PBE0-D3(BJ)//ωB97X-D3(BJ) gives the gas-phase dissociation SeMeCl → SeCl + CH3 (remark: not checked against measurements) a ΔE_diss(0 K) of 2.58 eV.